Computed values

Q³ α-cristobalite SiO₂(101) surface (4.9 SiOH nm⁻²), band of the O-H stretch of hydrogen-bonded OH bonded to Si (the 2nd highest in wavenumber of 3 such; one mode per cell) at the reacting site after the step O-H* + Si(nPr)(OMe)3 → O-Si(OMe)3* + C3H8, supercell cross-section 1.6 nm² by DFT-PBEsol (remark: not checked against measurements; the product may have lower forms; rough, from few k-points) → IIR per cell (in-plane, x + y) 1000 km/mol
H-terminated Si(100)-(2×1) (one H per dimer atom), band of the symmetric C-H stretch of CH2 bonded to two C (mixed with the symmetric C-H stretch of CH2 bonded to C and Si; one mode per cell) at the reacting site after the step Si-H* + Si(nPr)Cl3 → Si-Si(nPr)Cl2* + HCl, supercell cross-section 1.2 nm² by rev-vdW-DF2 (remark: not checked against measurements; the product may have lower forms) → integrated IR absorption intensity per cell, polarised along the surface normal 3.8 km/mol
β-Si3N4(0001) with 6.0 NH2 and 6.0 NH per nm², band of the antisymmetric Si-O stretch of O bonded to C and Si (one mode per cell) at the reacting site after the step N-H* + SiPh(OMe)3 → N-SiPh(OMe)2* + MeOH, 1.5 nm² cell by DFT-PBEsol (remark: not checked against measurements; the product may have lower forms) → integrated IR absorption intensity per cell, polarised along the surface normal 11 km/mol